DFT results

Within DFT (PBEsol), a neutral Sb-on-S antisite defect (Sb_S) (2-fold site) in a sheet of Sb2S3 (30-site supercell) is found to have a net spin moment of the cell of 1 μB and a largest spin moment on one atom of 0.194 μB.
Within PBEsol+DMFT, Mn substituting for W in hexagonal WC (P-6m2) (1 in 18) is found to have a largest lasting moment of a d shell in the paramagnet of 0.091 μB and a largest instantaneous moment of a d shell of 1.898 μB.
Within DFT (PBEsol), Y2Zn8InGa (Immm) is found to have a density of states within about 0.4 eV of the Fermi level of 0.341 states/eV per atom and an energy of mixing from YZn4Ga and YZn4In in the Cmmm structure of 3.286 meV/atom.
Within DFT (r2SCAN), a P-for-C substitution (P_C) in MgLa2CoC (P4/mmm, #123) (substituted fraction x = 1/6) is found to have a lattice constant a of 5.525 Å, a lattice constant c of 3.734 Å, a mean distance from the doped site to its 2 nearest neighbours of 2.162 Å and a change in volume per atom of 3.963 %.
Within hybrid DFT (HSE06), RhBiS (P2_13, #198) is found to have a calculated widest gap near the Fermi level of 0.934 eV and a calculated gap between filled and empty levels of 0.934 eV.
Within rMS-RPBEl, a Zr-for-La substitution (Zr_La) in CaLa2Ag6 (P6/mmm, #191) (substituted fraction x = 1/6) is found to have a density of states within about 0.4 eV of the Fermi level of 0.677 states/eV per atom.
A Se-for-I substitution (Se_I) (site 3 of 3) in W2O3I4 (P-1, #2) (substituted fraction x = 1/16) was studied in AM05 (remark: doubtful: it includes the strain energy of another functional's geometry), where its substitution energy equals 0.6 eV.
The (100) surface of Ni3Sb (I4/mmm) (3.7 Å film) was studied in HISS (remark: doubtful: it includes the strain energy of another functional's geometry), where its surface energy equals 1.9 J/m².
A neutral vacant Hf site (Va_Hf) (site 1 of 4) in Hf7C3 (R-3m, #166) (30-site supercell) was studied in HISS, where its density of states within about 0.4 eV of the Fermi level equals 0.435 states/eV per atom.
Within DFT (PBEsol), Zn8Se3Te5 (Cm, #8) is found to have a formation energy of -0.5 eV per atom.
Within MACE-MPA-0 (machine-learned potential), a neutral vacant Mo site (Va_Mo) in MoReS2Te2 (Imm2, #44) (24-atom supercell, referenced to the pure elements) is found to have a formation energy of 2.8 eV.
Within DFT (PBEsol), a neutral vacant Ba site (Va_Ba) in Ba2TiTaO6 (Fm-3m, #225) (40-site supercell) is found to have a density of states within about 0.4 eV of the Fermi level of 0.178 states/eV per atom.
CoNi(10-11) surface (P-3m1, #164) (8.2 Å thick layer) was studied in PET-OMat-S (machine-learned potential), where its surface energy equals 2.6 J/m².
A Pd-for-Te substitution (Pd_Te) (3-fold site) in rhombohedral As2Te3 (substituted fraction x = 1/21) was studied in r2SCAN+rVV10, where its mean distance from the doped site to its 3 nearest neighbours equals 2.581 Å and its change in volume per atom equals -2.268 %.
The (11-20) surface of HfTiNbN3 (P3m1) (7.7 Å film) was studied in DFT (PBEsol), where its work function equals 3.4 eV.
A Ta-for-Zr substitution (Ta_Zr) (12-fold site) in Zr6SiSb2 (P31m, #157) (substituted fraction x = 1/18) was studied in WC, where its density of states within about 0.4 eV of the Fermi level equals 0.726 states/eV per atom.
Within WC, an In-for-Hg substitution (In_Hg) in Ag2HgSnS2Te2 (C2, #5) (substituted fraction x = 1/4) is found to have a calculated gap between filled and empty levels of 0.000 eV.
Within DFT (r2SCAN), WMn2Si (Cmmm, #65) is found to have a shear modulus (Hill average) of 162.9 GPa, a Young's modulus (Hill average) of 412.0 GPa, a Poisson's ratio (Hill average) of 0.264, a longitudinal speed of sound in a polycrystal of 6.739 km/s, a transverse speed of sound in a polycrystal of 3.815 km/s and an elastic Debye temperature of 552.8 K.
Within DFT (r2SCAN), Ti3VAl2N2 (P3m1) is found to have a formation energy of -1.2 eV per atom.
A two-dimensional crystal of V2MnBr6 (C2/m, #12) (1-layer slab) was studied in hybrid DFT (HSE06) (remark: not the ground state), where its electron affinity equals 2.9 eV.
The (110) surface of TiMo2 (I4/mmm) (11.0 Å film) was studied in r2SCAN+SOC, where its work function equals 4.5 eV.
Within optB88-vdW, PdAu(100) surface (Pmma, #51) (9.3 Å thick layer) is found to have a work function of 5.6 eV.
Within DFT (r2SCAN), a Pb-for-In substitution (Pb_In) in InSn (P-6m2, #187) (substituted fraction x = 1/18) (remark: doubtful) is found to have a density of states within about 0.4 eV of the Fermi level of 0.464 states/eV per atom.
Within DFT (r2SCAN), a neutral Si vacancy (site 4 of 4) in Sn2Si4C3Ge3 (P1) (24-atom cell) is found to have a density of states within about 0.4 eV of the Fermi level of 0.160 states/eV per atom.